Simulation summary

rev-vdW-DF2 run on Si(nPr)Cl3 adsorbed on bare Ru(0001), adsorbed without dissociation, 0.99/nm² (remark: at best metastable, as a reacted form is lower in r2SCAN+rVV10) finished: shortest bond from adsorbate Cl to surface Ru = 2.60 Å